Task: estimate the MACE-MPA-0 (machine-learned potential) result for monoclinic In3AlAsSb3 in Cm.
Answer: energy of formation -0.16 eV/atom

Task: estimate the DFT-PBEsol result for FeRuCoNi in Fmmm.
Answer: energy of formation 0.08 eV/atom

Task: estimate the DFT-HSE06 result for monoclinic SnCuPt4 in C2/m (remark: doubtful: it includes the strain energy of another functional's geometry).
Answer: energy of formation -0.34 eV/atom

Q: What does DFT (LDA) give for orthorhombic GaInSSe in Pmn21 (remark: doubtful: it includes the strain energy of another functional's geometry)?
A: The energy of formation is -0.54 eV/atom.

Task: estimate the DFT-r2SCAN result for tetragonal IrFe5 in P4/mmm.
Answer: energy of formation -0.10 eV/atom

Task: estimate the DFT-HSE06 result for monoclinic Ta2Ti4C5 in C2/m (remark: doubtful: it includes the strain energy of another functional's geometry).
Answer: energy of formation -1.00 eV/atom

Task: estimate the DFT-PBEsol result for rhombohedral ZrBiLaSrO6 in R3.
Answer: energy of formation -2.85 eV/atom

Q: What does DFT-HSE06 give for BaAuAgGe2 in I-4m2 (remark: doubtful: it includes the strain energy of another functional's geometry)?
A: The energy of formation is -0.42 eV/atom.